Computed values

| compound | symmetry | system | method | remark | result |
|---|---|---|---|---|---|
| Li<sub>2</sub>SrGeS<sub>4</sub> | I-42m, No. 121 | H interstitial, growth conditions giving the lowest defect formation energy | r²SCAN with HSE06 band edges | - | defect formation energy E^f for a mid-gap Fermi level 1.76 eV |
| Ba<sub>4</sub>Nb<sub>2</sub>O<sub>9</sub> | P6<sub>3</sub>/m, No. 176 | K incorporated on the Ba sublattice, 4f (1/3, 2/3, z) with z = 0.14 | HSE06 hybrid DFT | - | ε(1+/1-) − E<sub>v</sub> 1.10 eV; E<sub>c</sub> − ε(1+/1-) 4.05 eV |
| ScVO<sub>2</sub>(SeO<sub>3</sub>)<sub>2</sub> | P2<sub>1</sub>/c, No. 14 | native O interstitial | r²SCAN with HSE06 band edges | further charges may be stable | ε(0/2-) − E<sub>v</sub> 2.86 eV; E<sub>c</sub> − ε(0/2-) 1.10 eV |
| Ti<sub>8</sub>CN<sub>7</sub>(311) surface | Fm-3m, No. 225 | outermost layer N (out of 4 N), subsurface a half layer of Ti, CN<sub>2</sub> (out of CN<sub>3</sub>) and 4 Ti | r2SCAN meta-GGA | - | E<sub>vac</sub> − E<sub>F</sub> 3.83 eV |